Calculated properties

With r2SCAN+rVV10, we obtain for triclinic Y6TiF22 [P-1] a formation energy per atom of -4.36 eV atom⁻¹.

Calculations on orthorhombic LiGdHfO4 [Pbcm] with r2SCAN meta-GGA yield a formation energy per atom of -3.39 eV atom⁻¹.

Calculations on W2CuSn [Pm] with r2SCAN meta-GGA yield a formation energy per atom of 0.08 eV atom⁻¹.

With r2SCAN meta-GGA, we obtain for monoclinic CuIr2O5 [P2/m] a formation energy per atom of -0.85 eV atom⁻¹.